Calculations on an ordered monolayer of the phosphonic acid C12H11O3P (R-PO(OH)2 → RPO3H* + H*, R = biphenyl-4-yl, H* on a surface anion) on bare m-WO3(001) surface with r2SCAN+rVV10 on rev-vdW-DF2 geometries (remark: this kind of calculation missed its lab check; at one density or more, protons moved, so the layer isn't quite the equation's product) yield a packing density with the lowest energy per molecule (out of 1.84 and 3.69) of 3.69 molecules/nm².

With HSE06 on r2SCAN geometries, we obtain for a Ga atom (bonded to 4 O; 3.35 Å from the defect) at an O vacancy holding one H (charge -1; as H on metal; the missing O was bonded to 2 In and 1 Zn; nearest metals In at 1.9 Å, Zn at 2.2 Å, In at 2.2 Å, Ga at 3.3 Å and Ga at 3.6 Å) in amorphous InGaZnO4 (remark: such values missed their lab check; a learned potential made the glass; it may ionize in a larger cell; metals trap two of the electrons, and in HSE06 such forms are almost never as stable as charge +1; includes a lasting rearrangement of the glass) a quadrupole coupling C_Q of ⁷¹Ga of -11.8 MHz.

Calculations on vacant O site near the boundary between non-crystalline Al2O3 and non-crystalline InGaZnO4 (2.0 Å into the amorphous Al2O3 from interface 1, total charge +1, reaction: H in the O vacancy → the vacancy + H on a nearby anion) with HISS (remark: one path at one site in one model; the products have a lower arrangement; not checked against measurements) yield a reverse barrier of 1.08 eV and a reaction energy (final less initial state) of 1.49 eV.

With r2SCAN+rVV10, we obtain for a Hf atom (in C6H18HfN3; bonded to 3 N, and to 2 O of the surface) of the adsorbed product of the step O-H* + HfCp(NMe2)3 → O-Hf(NMe2)3* + CpH on hydroxylated m-HfO2(-111) with terminal and bridging OH coverages of 2.3 and 2.3 nm⁻² (surface concentration Γ = 0.76 nm⁻²) (remark: the product may have lower forms) a shortest bond length Hf-N of 2.06 Å, a longest bond length Hf-N of 2.19 Å, a shortest bond length Hf-O (to the surface) of 1.92 Å, a longest bond length Hf-O (to the surface) of 2.19 Å and a height above the adsorbate-free surface's top heavy atom of 0.9 Å.